| Formula | Case | Functional | Remark | Voronoi spin population of the atom [electrons] |
|---|---|---|---|---|
| ferroelectric orthorhombic hafnium(IV) oxide | hydrogen interstitial defect next to tantalum substituting for hafnium, charge -3, spin 1/2, about C1 symmetry, nucleus: O with 3 Hf at 2.04 to 2.61 Å and 1 Ta at 2.11 Å, 2.11 Å from the atom with the most spin | r²SCAN on HSE06 geometries | the electron may be partly the host's own | 0.041 |